{"formula": "Cl-terminated Si(100)-(2×1) (one Cl per dimer atom)", "case": "one impact of a neutral 50 eV Ar atom, incident at 75° from the normal, on a line that passes 0.97 Å from Cl 1.9 Å above the top and 0.70 Å from Cl 1.9 Å above the top, slab at 0 K, depths below the host's highest atom, negative above it", "xc": "r2SCAN molecular dynamics", "remark": "one trajectory, not a mean", "ΔPE at 25.9 fs [eV]": 0.38, "ΔPE at 30.1 fs [eV]": 1.36, "ΔPE at 51.5 fs [eV]": 3.33, "ΔPE at 56.9 fs [eV]": 6.33, "ΔPE at 69.5 fs [eV]": 2.18, "ΔPE at 96.2 fs [eV]": 3.03}
{"formula": "Ga-Zn-O in the amorphous phase (Ga:Zn at. ratio 2:1)", "case": "Ga atom (neighbours O at 1.91, 1.91, 1.95, 2.00 and 2.08 Å; nearest metal Zn at 2.89 Å; 4.31 Å from the defect) at an O vacancy (charge +1; the missing O was bonded to 2 Ga and 1 Zn; nearest metals Ga at 1.7 Å, Ga at 1.8 Å, Zn at 2.2 Å, Zn at 3.0 Å and Ga at 3.0 Å)", "xc": "HSE06 on r2SCAN geometries", "remark": "not checked against measurements; a learned potential made the glass; this method's Ga and In couplings were 30 to 70% too small in two measured radicals; the isotropic part lacks core polarization; this form is never the stable one in HSE06", "A_iso(⁶⁹Ga) [MHz]": 90.0, "smallest-magnitude ⁶⁹Ga A-tensor principal value [MHz]": 87.0, "⁶⁹Ga hyperfine principal value (intermediate in magnitude) [MHz]": 87.0, "⁶⁹Ga hyperfine tensor eigenvalue of greatest magnitude [MHz]": 96.0}
{"formula": "bare W(110)", "case": "reaction Ru(EtCp)2 → C14H17Ru* + H* (by C-H scission; Ru(EtCp)2 = bis(ethylcyclopentadienyl)ruthenium) at a full inhibitor layer of butanethiol (bound by BuSH → C4H9* + S* + ½ H2; 2.7 per nm²), less one molecule per cell,, 1.48 nm² cell", "xc": "rev-vdW-DF2//r2SCAN+rVV10", "remark": "not checked against measurements; a spectator ligand has slipped on or left its metal; no path to this product was searched", "reaction energy before product desorption, relative to the separated reactants [eV]": -1.70}
{"formula": "hexagonal tantalum disilicide", "sg": "P6222, #180", "case": "F diffusing interstitially", "xc": "RPBE on rescaled r2SCAN geometries", "remark": "not checked against measurements", "migration barrier for 3D diffusion without ZPE correction [eV]": 0.52, "migration energy Em for three-dimensional diffusion including r2SCAN ZPE [eV]": 0.50}
{"formula": "InGaZnO4 (R3m) with Sn on 11.1% of the In sites (1.4×10²¹ cm⁻³)", "case": "crystal with Ga and Zn in separate layers, periodic array of neutral dopants, at the undoped r2SCAN lattice, no spin-orbit coupling", "xc": "DFT-r2SCAN", "remark": "the same calculation in HSE06 missed its lab check", "free-carrier optical mass for light polarised along c (rigid-band host, equal electron concentration) [m0]": 0.519, "optical effective mass normal to c of the undoped host at the same electron density in the rigid-band approximation [m0]": 0.444}
{"formula": "wurtzite AlN alloyed with Zn and Ti at 16.7% and 16.7% of the cation sites, respectively", "case": "(0001) film at -2% biaxial strain, one quasi-random Al32Zn8Ti8N48 cell, single domain", "xc": "r2SCAN+rVV10", "clamped-ion piezoelectric constant e33 [C m⁻²]": -0.82, "ion-relaxation contribution to e33 [C m⁻²]": 1.92, "frozen-ion elastic constant C33 [GPa]": 460}
{"formula": "BN", "sg": "F-43m", "case": "Mg on B's site, charge -1, atom: N with 3 B at 1.50 Å and 1 Mg at 1.82 Å, 1.8 Å from the defect", "xc": "DFT-r2SCAN", "ground-state Bader charge of N [e]": -2.24, "Δq_Bader(N) relative to the pristine bulk [e]": -0.05}
{"formula": "hydrogen interstitial in the subsurface region of Al(111)", "case": "2.0 H atoms/nm², most stable site up to 2.15 Å deep", "xc": "rev-vdW-DF2", "H local vibrational mode (LVM) frequency, lowest of three, host frozen [1/cm]": 702, "second lowest of the three H normal-mode frequencies in a rigid host [1/cm]": 704, "ν_max(H) (highest of 3 modes, fixed host) [1/cm]": 824}